Computed values

- silver indium tungsten oxide [P2/c]: DFT (r2SCAN) nearest neighbours (W–O) 1.73 Å, nearest neighbours (In–O) 2.09 Å, nearest neighbours (Ag–O) 2.38 Å
- Sr2LaAgSe4 [P2/m]: hybrid DFT (HSE06) electronic permittivity 5.74, refractive index 2.40, birefringence 0.043, reflectance below the gap 0.169, electronic polarisability 33.2 Å³ per formula unit
- SrPdGe<sub>3</sub> [I4mm]: DFT (r2SCAN) plasma energy (a) 5.7 eV, plasma energy (c) 4.1 eV
- MnC6O6N2H6S2F6 [P-1]: r²SCAN+U+rVV10 and HSE06 static dielectric constant 3.6
- erbium trihydroxide [P6<sub>3</sub>/m]: DFT (r2SCAN) rms displacement along one axis at 0 K (Er) 0.032 Å, rms displacement along one axis at 0 K (O) 0.060 Å, rms displacement along one axis at 0 K (H) 0.151 Å
- TlSrVO<sub>4</sub> [P2<sub>1</sub>2<sub>1</sub>2<sub>1</sub>]: DFT (r2SCAN) vibrational free energy (50 K) 56 meV/atom, vibrational free energy (100 K) 53 meV/atom, vibrational free energy (200 K) 36 meV/atom, vibrational free energy (298 K) 11 meV/atom, vibrational free energy (600 K) -103 meV/atom, vibrational free energy (1000 K) -310 meV/atom
- BaSrAg<sub>2</sub>S<sub>2</sub>F<sub>2</sub> [P4mm]: DFT (r2SCAN) (remark: signs depend on the cell's orientation) Pockels coefficient (r33) -1.09 pm/V, Pockels coefficient (r13) 0.95 pm/V, Pockels coefficient (r51) -0.64 pm/V
- Ni<sub>9</sub>O<sub>10</sub> [P-1]: r²SCAN+U nearest neighbours (Ni–O) 1.88 Å